Q: What does DFT (PBEsol) give for the neutral point defect V_O in corundum (alumina) (aluminum-rich, 40 atoms/cell) (remark: doubtful: it includes the strain energy of another functional's geometry)?
A: The formation enthalpy is 1.79 eV.